Q: What does PBEsol+DMFT give for Pd_{In} in orthorhombic indium monosulfide (1 in 16)?
A: The max. long-lived d moment (PM state) is 0.193 μ_B and the max. instantaneous d moment is 0.817 μ_B.

Q: What does PBEsol+DMFT give for YNiP2 (space group I-4m2)?
A: The max. long-lived d moment (PM state) is 0.008 μ_B and the max. instantaneous d moment is 0.985 μ_B.

Q: What does PBEsol+DMFT give for VRh3 (space group Pm-3m)?
A: The max. long-lived d moment (PM state) is 0.135 μ_B, the max. instantaneous d moment is 1.859 μ_B and the quasiparticle mass renormalisation is 1.203.

Task: estimate the PBEsol+DMFT result for Pd_{Rh} in potassium rhodium oxide K4RhO5 (space group I4) (1 in 4).
Answer: max. long-lived d moment (PM state) 1.592 μ_B and max. instantaneous d moment 2.109 μ_B